Calculations on the reaction COOH* → CO* + OH* on ZrSi2(021) with non-spin-polarized r²SCAN+rVV10//rev-vdW-DF2 (remark: the same calculation in rev-vdW-DF2 missed its lab check; these minima needn't be the lowest) yield a forward activation energy from the local minimum immediately preceding the transition state of 0.546 eV and an E_TS − E(local minimum just after the TS) of 0.030 eV.
With r²SCAN+rVV10 on rev-vdW-DF2 geometries, we obtain for an ordered monolayer of the alcohol C4H10O (R-OH → RO* + H*, R = butyl, H* on a surface anion) on bare tetragonal SrTiO3(001), TiO2-ended (Γ = 4.95 molecules nm⁻², 3/cell) (remark: this kind of calculation missed its lab check; such changes were mostly too negative; protons moved, so the layer isn't quite the equation's product) a change in work function after coating, taken as the vacuum-level step with band bending neglected of -1.17 eV.
Calculations on an O atom (bonded to 1 In and 2 Ga at 1.80 to 2.21 Å) in amorphous oxide of In and Ga in the atomic ratio 1:2 (defect-free, melt-quenched sample 6) with DFT (r2SCAN) (remark: such values missed their lab check; a learned potential made the glass; the sign means little, as η is near 1) yield an electric quadrupole coupling constant C_Q of the O-17 nucleus of -4.93 MHz and an asymmetry parameter η of the electric field gradient tensor of 0.98.
With RPBE on r²SCAN geometries, we obtain for substitutional K in Ti in P6₃/mmc (remark: not checked against measurements) a solution energy of K relative to bulk K of 4.64 eV.
With ωB97M-V/SMD//B3LYP-D4, we obtain for intermediate II of the aqueous-phase, NH3-assisted hydrolysis of Si–N in Si(CH3)(OH)2–NHSiH3 (SiCN cluster) (3 further explicit waters, etchant at 1 mol/L, associative path; at this point: adduct) a Si-N Wiberg bond order (bond to the leaving group) of 0.30, a net atomic charge of the silicon centre from intrinsic atomic orbitals of 1.75 e and an intrinsic atomic orbital (IAO) charge of the departing nitrogen of -0.95 e.
Calculations on a surface O atom (bonded to 3 Zr, and to Si of the adsorbate; 0.6 Å below the adsorbate-free surface's top heavy atom) beside intact adsorbed SiH3(NiPr2) on bare m-ZrO2(-111) surface (0.75 nm⁻² coverage) with r²SCAN+rVV10 yield a minimum bond distance r_min(O–Zr) of 2.26 angstrom, a maximum bond distance r_max(O–Zr) of 2.36 angstrom and an O(surface)-Si(adsorbate) bond distance of 1.71 angstrom.
With DFT (PBEsol), we obtain for the band of the C-H stretch of CH bonded to two C and two Ru (one mode per cell) at the reacting site after the step RuCp2 → Ru(C5H5)* + C5H5* on bare Ru(0001) (1.0 nm² cell) (remark: the product may have lower forms) an average length of the stretching bonds of 1.100 angstrom.
Calculations on a shorted metal-ferroelectric-metal structure of Pca2_1 Hf0.5Zr0.5O2(001) with Ta-terminated TaN(111) as top and bottom electrodes (8 cation planes thick, ordered alloy, rock-salt TaN strained to fit the film, abrupt single-domain model, polarization counted from cubic fluorite, with 1/2 O removed for each outermost cation at its top interface, at the top electrode) with RPBE on r²SCAN+rVV10 geometries (remark: the same calculation in r2SCAN+rVV10 missed its lab check; an electrode reconstructed; includes any change in the interface's bonding) yield a Φ_n(P away from electrode) − Φ_n(P toward electrode) of 0.62 eV.
With r²SCAN+rVV10//rev-vdW-DF2, we obtain for *CH2CCHCC → *CHCCHCC + *H on NiAl(100) (Al-terminated) (remark: not checked against measurements) a ΔE_r (each adsorbed species calculated separately) of -0.25 eV.
Calculations on the band of the rock of CH2 bonded to C and Ir (mixed with the skeletal bend at C bonded to three C and Pt; one mode per cell) at the reacting site after the step Pt(MeCp)Me3 → C9H15Pt* + H* (Pt(MeCp)Me3 dissociates at a C-H bond of the ring's methyl) on (2×2)-O/Ir(111), 0.25 ML in fcc hollow sites (1.0 nm² surface cell) with r²SCAN+rVV10 (remark: the product may have lower forms; less sure, as it couples to atoms that were held) yield a share of the assigned vibration in the band of 35 %.
With harmonic transition-state theory on RPBE//rev-vdW-DF2, we obtain for the elementary step Al(CH3)3(ads) + ZrCl4(ads) → Al(CH3)3Cl(ads) + ZrCl3(ads) on Al-terminated D0_23 ZrAl3(110) a log10 of the forward reaction rate per site in s⁻¹ at unit coverages and 200 °C of -3.1, a log10 of the forward reaction rate per site in s⁻¹ at unit coverages and 300 °C of -0.1, a log10 of the forward reaction rate per site in s⁻¹ at unit coverages and 400 °C of 2.0 and a log10 of the reverse rate constant in s⁻¹ at 300 °C, per site at unit coverages of 4.6.
With r²SCAN ΔSCF, we obtain for a Zn atom (with a share of the trapped electrons; neighbours O at 1.96, 1.96 and 2.13 Å; nearest metal In at 2.61 Å; 4.0 Å from the defect) at interstitial H (charge -1; as a hydroxyl; nearest metals Zn at 2.3 Å, Zn at 2.3 Å, Zn at 2.5 Å, Zn at 2.5 Å and In at 2.6 Å) in amorphous In-Zn oxide (In:Zn = 1:5) (remark: not checked against measurements; a learned potential made the glass; it may ionize in a larger cell; metals trap two of the electrons, and in HSE06 such forms are almost never as stable as charge +1; without the cell's charged background, about 0.2 eV higher per unit of positive charge) a Zn 2p chemical shift in binding energy, referenced to the average of all Zn sites in the defect-free film of 0.11 eV.
Calculations on Os on Si's site in 4H-SiC in P63mc (4H polytype, charge +2, spin 1, on the quasi-cubic site of Si, about C3v symmetry) with r²SCAN on HSE06 geometries yield a sum of C atomic spin populations of 0.53 electrons, a sum of Os atomic spin populations of 1.10 electrons and a sum of Si atomic spin populations of 0.38 electrons.
Calculations on InMe3 adsorbed on GaAs(100)-(2×2), ending in As-S pairs (undissociated, 0.78 molecules/nm²) with RPBE-D3//r²SCAN+rVV10 (remark: not checked against measurements; at best metastable, as a reacted form is lower in r2SCAN+rVV10) yield an electronic adsorption energy ΔE_ads, exothermic negative of -0.78 eV.
Calculations on Ru substituting for Al (RuAl) in aluminum nitride AlN (charge -2, spin 3/2, about C3v symmetry, nucleus: Al with 4 N at 1.81 to 1.92 Å, 3.1 Å from the atom with the most spin, mean of 6 alike) with hybrid DFT (HSE06) (remark: the isotropic part lacks core polarization) yield an isotropic component of the aluminum-27 hyperfine interaction of -0.85 MHz and a b(²⁷Al) = (A_∥ − A_iso)/2 of 0.58 MHz.
Calculations on the etch step SOCl2(g) → Cl (on 1 Zn) + SOCl (on 1 S) (SOCl2 breaking its S-Cl bond) on zb-ZnS(110), bare (1.22 nm² supercell) with RPBE//r²SCAN+rVV10 (remark: not checked against measurements) yield an E_ads of the reactant prior to reaction (more negative = stronger binding) of 0.22 eV and a reaction energy relative to the separated reactants of 0.56 eV.
Calculations on the product complex of the gas-phase ligand exchange Sb(N(CH3)2)3 + Si2H6 → SbH(N(CH3)2)2 + CH3N(CH3)SiH2SiH3 (singlet) with ωB97M-V//ωB97X-D3(BJ) (remark: not checked against measurements) yield a H − H(separated reactants) at 298 K of -60.9 kJ mol⁻¹.
Calculations on the etch step (*Ge)SiF3 + HF(g) + H2O(g) → *GeH + H2O(g) + SiF4(g) (HF breaking the last Si-Ge back bond, with H2O as the proton's relay) on Ge(111) with a monolayer of H (one on each outermost Ge atom) (cell area 1.25 nm²) with HSE06-D3(BJ)//r²SCAN+rVV10 with a ωB97M-V cluster correction (remark: r2SCAN+rVV10 missed its lab check on barriers; other bonds change too) yield a reaction barrier measured from the adsorbed initial state of 1.27 eV, a relative TS energy (separated reactants = 0) of 0.56 eV and a reverse activation energy relative to the adsorbed products of 2.05 eV.
Calculations on Li substituting for Zn paired with Li substituting for Zn (LiZn–LiZn) in indium gallium zinc oxide InGaZnO4 in P2/m (cation-ordered cell, M = 1 μB at charge -1, M = 0 μB at charge -2) with HISS (remark: the pair isn't bound at some charges; this method missed its lab check) yield a double acceptor level (-1/-2) above E_v of 1.84 eV and a double acceptor level (-1/-2) below E_c of 2.20 eV.
With LDA on r²SCAN+rVV10 geometries, we obtain for a free-standing slab model of the anatase (I41/amd) TiO2 (101) surface containing 6 cation layers (2×1, bare, 2 Lu for Ti and 1 O vacancy per cell (39 Å²), dopants in the cation layer just beneath the outermost one) (remark: not checked against measurements) a solution energy (taking up bixbyite Lu2O3 and giving off rutile TiO2) of 1.178 eV per Lu and a doping-induced change in the vacuum level difference (dopant-side surface minus opposite surface) of -0.32 eV.
With r²SCAN+rVV10, we obtain for Sb_Hf in free-standing monolayer 1T-HfS2 (remark: a lower bound, as the guest's own compounds aren't counted; not checked against measurements) an E_form (neutral, Hf-rich, solid Sb reservoir) of 5.23 eV and an E_form (neutral, S-rich, solid Sb reservoir) of 0.02 eV.
Calculations on Ga substituting for Hf paired with an O-site vacancy (GaHf–VO) in ordered Hf0.5Zr0.5O2 in Pc (2Hf+1Zr-coordinated O site (mean 2.11 Å), net spin polarization 0 μB in the -1 charge state and 1 μB in the -2 charge state) with hybrid DFT (HSE06) (remark: such values missed their lab check) yield a relaxation energy in charge state -1, from the equilibrium geometry of charge state -2 of 0.90 eV, a Huang–Rhys factor S for relaxation in charge state -1 from the geometry of charge state -2 of 32, an effective phonon energy ħΩ in charge state -1, along the -1/-2 configuration coordinate of 21 meV and an effective phonon energy ħΩ in charge state -2, along the -1/-2 configuration coordinate of 18 meV.
With hybrid DFT (HSE06), we obtain for an O vacancy carrying 2 added H near the interface of an Al2O3 layer on Ga-terminated GaAs(001) (0.1 Å into the amorphous Al2O3 from interface 1, the upper cation-terminated (001) face of GaAs against Al2O3) (remark: one site in one model; the passivant doesn't stay bonded at the defect; this method missed its lab check) a Fermi-contact term A_iso for Ga-69, atom of highest spin density, q = +3 of 2938.5 MHz.
With r²SCAN+rVV10, we obtain for CaO:Ba (rock salt, 1 Ba_Ca in 16 f.u.) (no external stress) (remark: not checked against measurements) an energy difference from 0.937 B1 CaO + 0.063 B1 BaO of 73.2 meV per formula unit.
Calculations on SiH3(NMe2) on the adsorbate-free Re(0001) surface (undissociated, 0.95 molecules/nm²) with r²SCAN+rVV10 yield an adsorbate charge state from Bader charge analysis (net charge, electron gain negative) of -0.28 e and a work function shift upon adsorption of -0.88 eV.
Calculations on the reaction Zr(HCOO)* + F* + HCOOH(g) → Zr(HCOO)2* + HF(g) at the added Zr atom (originally bonded to 6 F) on β-ZrF4(100) with one added ZrF4 unit (1.54 nm² cell) with RPBE//r²SCAN+rVV10 (remark: not checked against measurements) yield a reaction energy of ligand uptake of 0.23 eV.
With binary-encounter-Bethe (BEB) theory on G0W0 levels//ωB97X-D3(BJ), we obtain for gaseous Co(PF3)2 (name: bis(trifluorophosphine)cobalt) (remark: not checked against measurements) a total ionization cross section at an incident electron energy of 50 eV of 13.7 Å², a total ionization cross section at an incident electron energy of 70 eV of 15.9 Å², a total ionization cross section at an incident electron energy of 100 eV of 16.8 Å², a total ionization cross section at an incident electron energy of 200 eV of 15.5 Å², a total ionization cross section at an incident electron energy of 500 eV of 10.4 Å² and a total ionization cross section at an incident electron energy of 1000 eV of 6.66 Å².
With transition-state theory with Eckart tunneling on r²SCAN-D4//ωB97X-D3(BJ), we obtain for the gas-phase abstraction Rh(EtCp)(chd) + OH → Rh(cyclo[C(CHCH3)CHCHCHCH])(chd) + H2O (chd: 1,3-cyclohexadiene) (remark: not checked against measurements; a lower saddle may exist; overstated, as the saddle lies below the reactants) a common logarithm of the high-pressure limiting rate coefficient in cm³ molecule⁻¹ s⁻¹ at 100 °C of -9.3, a common logarithm of the high-pressure limiting rate coefficient in cm³ molecule⁻¹ s⁻¹ at 200 °C of -9.7, a common logarithm of the high-pressure limiting rate coefficient in cm³ molecule⁻¹ s⁻¹ at 300 °C of -10.1 and a common logarithm of the high-pressure limiting rate coefficient in cm³ molecule⁻¹ s⁻¹ at 400 °C of -10.4.
With RPBE//r²SCAN+rVV10, we obtain for the ligand transfer Cl* + HCOOH → HCOO* + HCl, which hands HCOO to a top Ga atom (originally bonded to 3 N and 2 Cl) on GaN(0001) with 75 % Cl coverage relative to top-layer Ga (1.05 nm² supercell) (remark: r2SCAN+rVV10 missed its lab check on barriers; a higher saddle may lie on the way; includes a rearrangement after desorption; the polar slab has an unscreened field) an effective activation energy E_a,eff (largest uphill climb from any state to a later one, desorption included) of 1.65 eV.
Calculations on S substituting for As paired with an As-site vacancy (SAs–VAs) in CuAu-I ordered In0.5Ga0.5As (In and Ga in alternate (001) planes (the real alloy is mostly random), charge 0, atom: As with 2 Ga at 2.43 to 2.47 Å and 2 In at 2.62 to 2.63 Å, 4.1 Å from the defect) with r²SCAN ΔSCF (remark: such values missed their lab check; one k-point can split like atoms by about 0.3 eV) yield an As 3d BE shift vs. pristine crystal of -0.31 eV, an initial-state As 3d binding-energy shift with respect to the pristine crystal of -0.29 eV and a core-hole screening component of the arsenic 3d XPS chemical shift vs. the defect-free crystal of -0.02 eV.
Calculations on an N atom (in C6H18N3Zr; bonded to 2 C and Zr; one of 2 alike) of the adsorbed product of the step O-Zr(NEtMe)3* + NH3 → O-Zr(NH2)(NEtMe)2* + HNEtMe (earlier: Zr(NEtMe)4 binds at O-H and loses NEtMe as HNEtMe) on (101)-oriented α-cristobalite SiO2 with a single-silanol surface concentration of 4.9 × 10¹⁴ cm⁻² (0.61 nm⁻² coverage) with HSE06 ΔSCF on r²SCAN+rVV10 geometries (remark: not checked against measurements; the product may have lower forms) yield a ΔBE(N 1s) vs. N bonded to 2 C and Zr in Zr(NEtMe)4(g) of 0.21 eV.
With r²SCAN+rVV10, we obtain for Rh(111) + 16.1 F/nm² (adsorbed on the bare surface) (0.75 nm² supercell) (remark: a rebuilt layer, which a real surface needn't reach; r2SCAN+rVV10's magnetism here may be an artefact) a broken backbonds per supercell of 15.